Calculated properties

Calculations on Ag2MnAlTe4 (I-4) with r2SCAN+rVV10 yield a magnetisation of 0.19 T and a spin polarisation at Fermi level of 100 %.

With r2SCAN+rVV10, we obtain for Y6RhTe2 (Pnma) a magnetisation of 0.009 T and a spin polarisation at Fermi level of 9 %.